Computed values

EAM (force field) gives Ag15 Pt1 [P-6m2] a lowest optical phonon frequency at Γ (imaginary shown as negative) of 43.79 cm^-1.
r2SCAN+D3(BJ) predicts that C16H12N2O8PtS4 [P-1] (at 6 GPa) has a lowest optical phonon frequency at Γ (imaginary shown as negative) of 76.62 cm^-1.
PET-OMat-S (machine-learned potential) predicts that Cd1 Nb2 Ti1 [P4_2/mmc] has a lowest optical phonon frequency at Γ (imaginary shown as negative) of 73.29 cm^-1.
MACE-MPA-0 (machine-learned potential) predicts that Mg2 Se4 Sn1 [Cmc2_1] has a lowest optical phonon frequency at Γ (imaginary shown as negative) of 23.51 cm^-1.